Compound, System, Functional, Remark, Binding energy to the surface (negative if bound) [eV]
CH3OH on acac-precovered Ru(10-15) (1.8 acac/nm²), "1.69 nm² cell, acac: acetylacetonate", optB88-vdW//rev-vdW-DF2, the same calculation in rev-vdW-DF2 missed its lab check on clean surfaces, -1.43